Computed values

According to r²SCAN, Ag₂CdSiSe₂S₂ (C2) has a density of 5.03 g/cm³, an energy above competing phases of 33 meV/atom and a cohesive energy of 3.30 eV/atom. At the r²SCAN level, Zr₆C₅ (zirconium carbide) (C2/m) shows a density of 6.39 g/cm³, an energy above competing phases of -15 meV/atom, a cohesive energy of 7.54 eV/atom and a states at Fermi level of 0.23 per eV per atom. Measurements on Cu3As (hexagonal) find a density of 8 g/cm³. According to r²SCAN, Cu₃As (copper arsenide) (P6₃/mmc) has a density of 8.60 g/cm³, an energy above competing phases of 59 meV/atom, a cohesive energy of 3.58 eV/atom and a states at Fermi level of 0.24 per eV per atom. At the r²SCAN level, UPd5Al2 (I4/mmm) shows a density of 10.62 g/cm³, an energy above competing phases of 2 meV/atom, a cohesive energy of 4.94 eV/atom and a states at Fermi level of 0.62 per eV per atom. At the r²SCAN level, Ti₃N₂ (titanium nitride) (R-3c) shows a density of 5.12 g/cm³, an energy above competing phases of 56 meV/atom, a cohesive energy of 6.34 eV/atom and a states at Fermi level of 0.39 per eV per atom. According to r2SCAN+rVV10, LiGa(CO₃)₂ (R-3) has a density of 3.70 g/cm³, an energy above competing phases of -58 meV/atom and a cohesive energy of 5.52 eV/atom. At the r²SCAN level, Na₂TiTeO₆ (R3) shows a density of 4.26 g/cm³, an energy above competing phases of -41 meV/atom and a cohesive energy of 4.74 eV/atom. According to r²SCAN, intermetallic NiRh₃Zn₄ (P4/mmm) has a density of 10.11 g/cm³, an energy above competing phases of 4 meV/atom and a states at Fermi level of 0.42 per eV per atom. As measured, Pd7Se4 (P21212) has a density of 9.39 g/cm³ (annealed at 405 C). At the r²SCAN level, Pd₇Se₄ (palladium selenide) (P2₁2₁2) shows a density of 9.12 g/cm³, an energy above competing phases of -6 meV/atom, a cohesive energy of 3.83 eV/atom and a states at Fermi level of 0.44 per eV per atom. According to r²SCAN, intermetallic MoRu₄Al₃ (I4/mmm) has a density of 8.84 g/cm³, an energy above competing phases of -31 meV/atom, a cohesive energy of 5.83 eV/atom and a states at Fermi level of 0.31 per eV per atom. Experiment gives CaO2 (I4/mmm) a density of 3.23 g/cm³. According to r²SCAN, CaO2 (Pa-3) has a density of 3.02 g/cm³, an energy above competing phases of 67 meV/atom and a cohesive energy of 4.68 eV/atom. At the r²SCAN level, LaMnCuP₂ (lanthanum manganese copper phosphide) (I-4m2) shows a density of 5.91 g/cm³, an energy above competing phases of -2 meV/atom, a cohesive energy of 4.53 eV/atom and a states at Fermi level of 0.21 per eV per atom. In the lab, CuTe (Pmmn) shows a density of 7.1 g/cm³. According to rev-vdW-DF2, orthorhombic CuTe has a density of 7.00 g/cm³, an energy above competing phases of -4 meV/atom and a states at Fermi level of 0.38 per eV per atom. At the r²SCAN level, AcHf2N3 (P63/mmc) shows a density of 12.34 g/cm³, an energy above competing phases of 59 meV/atom, a cohesive energy of 6.76 eV/atom and a states at Fermi level of 0.21 per eV per atom. At the r²SCAN level, intermetallic LaRh₂Al₃ (P6/mmm) shows a density of 6.53 g/cm³, an energy above competing phases of 82 meV/atom, a cohesive energy of 5.13 eV/atom and a states at Fermi level of 0.55 per eV per atom. At the r²SCAN level, PdInSb (palladium indium antimonide) (P4₂/mmc) shows a density of 8.35 g/cm³, an energy above competing phases of 41 meV/atom, a cohesive energy of 3.41 eV/atom and a states at Fermi level of 0.32 per eV per atom.